Computed values

Ta3VB8 [P6/mmm] by r2SCAN → average Bader volume per Ta atom 11.2 Å³, average Bader volume per V atom 8.2 Å³, average Bader volume per B atom 7.9 Å³
TaAl3 (tantalum trialuminide) [Pmmn, No. 59] by r2SCAN → average Bader volume per Ta atom 24.3 Å³, average Bader volume per Al atom 12.8 Å³